Computed values

When Ac6US12 [R-3] is calculated with r2SCAN+rVV10, the mean Ac Bader volume is 25.0 Å3, the mean U Bader volume is 17.7 Å3 and the mean S Bader volume is 33.0 Å3.